Computed values

interstitial F at the Σ7 (321)[-111] symmetric tilt grain boundary in CsCl-type RuAl (A = 1.00 nm² per solute) was studied in r2SCAN meta-GGA (remark: not checked against measurements), where its segregation energy from an interstitial site in bulk RuAl (negative if bound) (most stable site) equals -2.19 eV.